First-principles data

Within GGA-PBE, a Ge-for-Al substitution (next to 4 P) in trigonal Al3P2As (space group P3m1, trigonal) (1-in-12 replacement) (remark: doubtful: it includes the strain energy of another functional's geometry) is found to have a substitution energy of 1.9 eV.

a rocksalt SrS(110) slab (space group Fm-3m, cubic) (t_film = 12.9 Å) was studied in PBE0@PBE, where its calculated Eg (direct) equals 3.853 eV. Experimentally, bulk SrS (NaCl structure, Fm-3m) has a smallest direct gap of 4.83 eV (2 K, at X).

Within DFT-LDA, a rhombohedral Ti2NP(11-20) slab (space group R-3m, rhombohedral) (t_film = 9.5 Å) is found to have an E_vac − EF of 4.3 eV.

Within r²SCAN, an orthorhombic BaSrPt2Sb6(110) slab (space group Amm2, orthorhombic) (t_film = 8.0 Å) (remark: doubtful: it includes the strain energy of another functional's geometry) is found to have a surface energy of 0.3 J m-2.

Within PET-MAD-S 1.6 (machine-learned potential), a sheet of Janus SnSSe (space group P3m1) (1 layer) (remark: doubtful: it includes the strain energy of another functional's geometry) is found to have an E_f of -0.4 eV per atom.

Within GGA-PBEsol, a trigonal AuCuSb2(10-10) slab (space group P-3m1, trigonal) (t_film = 11.1 Å) is found to have an E_vac − EF of 4.4 eV.

Within PW91, an orthorhombic MgCdZn2O4(010) slab (space group Amm2, orthorhombic) (t_film = 12.0 Å) (remark: doubtful: it includes the strain energy of another functional's geometry) is found to have a surface energy of 2.4 J m-2.

hexagonal NbP (space group P-6m2, hexagonal) was studied in GGA-PBEsol, where its N(E) within ~0.4 eV of EF equals 0.300 states/eV per atom.

a B2 AlPt(110) slab (space group Pm-3m, cubic) (t_film = 6.5 Å) was studied in GGA-PBE, where its E_vac − EF equals 4.6 eV.

K3Sb (space group P63/mmc) was studied in PET-OMat-S (machine-learned potential), where its E_f equals -0.4 eV per atom. In the lab, it shows a formation enthalpy of -188 kJ/mol (hexagonal DO18, 298 K).

Within PET-OMat-S+D3(BJ) (machine-learned potential), K8SnPbI12 (space group P2/m) is found to have a vt (polycrystal) of 1.279 km/s and a Debye temperature (elastic) of 123.9 K.

Within r²SCAN, the (110) surface of PtPdNi2 (space group Pmmm) (8.7 Å film) is found to have an E_vac − EF of 4.8 eV.

Within DFT-LDA, a wurtzite InSb(10-10) slab (t_film = 16.2 Å) is found to have an ionization potential (IP) of 4.7 eV. In the lab, InSb (F-43m) shows an ionisation energy of 4.77 eV (photothreshold).

A neutral Sn-on-Si antisite defect in cubic ordered Sn0.75Si0.25C (space group P-43m, cubic) (32 atoms per supercell) was studied in RPBE+D3, where its calculated max. energy gap near EF equals 1.615 eV and its calculated electronic gap between occupied and empty levels equals 1.615 eV.

tetragonal LuNi2B2C (space group I4/mmm, tetragonal) was studied in MS2, where its N(E) within ~0.2 eV of EF equals 0.480 states/eV per atom.

orthorhombic ordered AlP0.75As0.25 (space group Amm2, orthorhombic) was studied in PET-MAD-S 1.6+D3(BJ) (machine-learned potential), where its E_f equals -0.7 eV per atom.

An Ag-for-Cd substitution (site 2 of 2) in trigonal MgCd2Zn3O6 (space group P3m1, trigonal) (1-in-6 replacement) was studied in PW91 (remark: doubtful: the moment doesn't fit the electron count, so bands are partly filled on this k-mesh), where its total magnetic moment per cell equals 0.827 μ_B and its maximum local spin moment equals 0.238 μ_B.

Within SCAN, a neutral In vacancy (site 1 of 4) in In4AlAs5 (space group Cm) (30-atom cell, from the pure elements) (remark: doubtful: it includes the strain energy of another functional's geometry) is found to have a formation energy of 3.6 eV.

an anti-Ruddlesden-Popper Ca4P2O(100) slab (t_film = 6.8 Å) was studied in r2SCAN+rVV10, where its E_vac − EF equals 3.2 eV.

Within r²SCAN, a neutral O vacancy (site 4 of 4) in orthorhombic Ba2LaCu2TlO7 (space group Pmm2, orthorhombic) (26-atom host supercell, chemical potentials taken from the elemental phases) (remark: doubtful: it includes the strain energy of another functional's geometry) is found to have a formation energy of 2.6 eV.

Within DFT-LDA, an orthorhombic Hf3CN2(001) slab (space group Immm, orthorhombic) (t_film = 4.8 Å) is found to have an E_vac − EF of 2.9 eV.

A neutral Sn-on-Se antisite defect (next to 1 Pt and 2 Sn) in a sheet of Sn2ZrPtS4Se4 (36-atom host supercell, chemical potentials taken from the elemental phases) was studied in PET-OMAD-S+D3(BJ) (machine-learned potential), where its formation energy equals 1.1 eV.

a cubic In(001) slab (space group I-43d, cubic) (t_film = 7.3 Å) was studied in GGA-PBEsol, where its E_vac − EF equals 4.1 eV. Experimentally, In (tetragonal, In type, I4/mmm) has a work function of 4.08 eV.

Within GGA-PBE, an ultrathin sheet of monoclinic NbMoSe4 (space group Cm, monoclinic) (2L) is found to have a N(E) within ~0.2 eV of EF of 0.629 states/eV per atom.

Within HSE, an orthorhombic AlNbO4(010) slab (space group Pbcn, orthorhombic) (t_film = 16.9 Å) is found to have a calculated Eg (direct) of 4.217 eV.

A Sn-for-Al substitution (site 2 of 3) in orthorhombic TiNbAl6 (space group Cmmm, orthorhombic) (16.7% Sn substitution) was studied in revPBE, where its N(E) within ~0.4 eV of EF equals 0.284 states/eV per atom.

Within GGA-PBEsol, a pseudobrookite MgTi2O5(001) slab (t_film = 10.0 Å) is found to have a surface energy of 1.3 J m-2.

A neutral Cd vacancy in rhombohedral CdZn3SSe3 (space group R3m, rhombohedral) (32 atoms per supercell) was studied in r²SCAN (remark: doubtful: the moment doesn't fit the electron count, so bands are partly filled on this k-mesh), where its calculated max. energy gap near EF equals 1.890 eV and its calculated electronic gap between occupied and empty levels equals 0.000 eV.

The (110) surface of orthorhombic CrVO4 (space group Cmcm) (13.8 Å film) was studied in PET-OMat-S+D3(BJ) (machine-learned potential), where its surface energy equals 1.9 J m-2.

an orthorhombic Ti2GaSi(010) slab (space group Pmc21, orthorhombic) (t_film = 15.3 Å) was studied in GGA-PBEsol (remark: doubtful: it includes the strain energy of another functional's geometry), where its surface energy equals 2.4 J m-2.

Within PBE+D3(BJ), a sheet of W2S3Se (space group Cm) (1 layer) (remark: doubtful) is found to have an ionization potential (IP) of 5.7 eV.

A sheet of Pb3SnO4 (space group Pm) (2 layers) was studied in HSE, where its calculated Eg (direct) equals 2.462 eV.